When the vacancy–P complex (V_O–P_Si) in quartz (silica) (P3221) (q = -1) is calculated with r2SCAN meta-GGA, the Bader charge of O (one atom 1.6 Å from the defect's centre) is -1.55 e, the Bader charge of O (one atom 1.7 Å from the defect's centre) is -1.55 e, the Bader charge of Si (one atom 1.8 Å from the defect's centre) is 2.95 e, the Bader charge of O (one atom 2.2 Å from the defect's centre) is -1.59 e, the Bader charge of O (one atom 2.9 Å from the defect's centre) is -1.60 e and the Bader charge of O (one atom 3.0 Å from the defect's centre) is -1.61 e.